Calculated properties

At the HSE06 level, NbCrMo (space group Imma) shows a density of electronic states g(E) within roughly 0.4 eV on either side of the Fermi level of 0.698 states/eV per atom and a formation energy referenced to the Fd-3m phases of NbCr2 and NbMo2 of 22.41 meV per atom.
At the r2SCAN level, CaPt2AlGe (space group P4/nmm) shows a volume per atom of 18.6 Å³/atom.
Experiment gives SnO2 (P42/mnm) a band gap of 3.5 eV (n-type electrode). According to HSE06, a Zr_Sn center in rutile SnO2 (space group P4_2/mnm) (doped with 12.5% zirconium) has a calculated largest Eg near the Fermi energy of 3.356 eV and a calculated energy separation between the highest filled and lowest empty states of 3.356 eV.
At the PBEsol+DMFT level, a (100) thin film of Co2Ge (approx. thickness 7 Å, Ir instead of the outermost Co) shows a maximum long-time d-shell magnetic moment in the paramagnetic phase of 0.968 μ_B, a largest instantaneous d-electron local moment of 1.635 μ_B and a quasi-particle mass in units of the bare band mass of 1.990.
According to HSE06, a S_Se center in FrLiHgSe2 (space group I-4m2) (1 out of 10) has a calculated largest Eg near the Fermi energy of 1.641 eV and a calculated energy separation between the highest filled and lowest empty states of 1.641 eV.
At the r2SCAN level, a Fe_Co center in Rb2RhCo2S4 (space group Fmmm) (1 out of 8) shows a calculated largest Eg near the Fermi energy of 0.493 eV and a calculated energy separation between the highest filled and lowest empty states of 0.493 eV.
According to PBEsol, TiB2 (space group P-3m1) has a density of electronic states g(E) within roughly 0.4 eV on either side of the Fermi level of 0.134 states/eV per atom.
According to r²SCAN+rVV10, a Pd2Ni6N(111) slab (space group Fm-3m) (8.4 Å slab) has a density of electronic states g(E) within roughly 0.2 eV on either side of the Fermi level of 1.280 states/eV per atom.
According to r2SCAN, In2ZrBr6 (space group R-3) (remark: doubtful: it includes the strain energy of another functional's geometry) has a heat of formation of -1.39 eV/atom.
At the SCAN+rVV10 level, Li substituting for Zn in Au7Zn (space group Fm-3m) (1 in 4) (remark: doubtful: it includes the strain energy of another functional's geometry) shows an energy of substitution of -1.02 eV.
At the LDA level, an In_Sn center in full-Heusler NbNi2Sn (1 out of 8) (remark: doubtful: it includes the strain energy of another functional's geometry) shows an energy of substitution of -0.09 eV.
At the PBEsol level, MoCr3Rh4 (space group I4/mmm) (remark: not the ground state) shows a net magnetization of 0.07 Bohr magnetons per atom.
According to r²SCAN+rVV10, a N_C center in TiCrC2 (space group P6_3/mmc) (1 out of 16) has a density of electronic states g(E) within roughly 0.4 eV on either side of the Fermi level of 0.234 states/eV per atom.
According to PBEsol, a N_C center (next to 6 Nb) in TiNbCAs (space group P-3m1) (1 out of 8) has an energy of substitution of -0.82 eV.
At the HSE06 level, the (11-20) surface of BaYPd2Ga2 (space group P-3m1) (9.0 Å film) (remark: doubtful: it includes the strain energy of another functional's geometry) shows a surface energy γ of 0.92 J/m².
According to r²SCAN+D3(BJ), a neutral V_H center in LiOH (space group P4/nmm) (simulation box of 24 atoms) has a total magnetic moment per cell of 1 μ_B and a maximum local spin moment of 0.804 μ_B.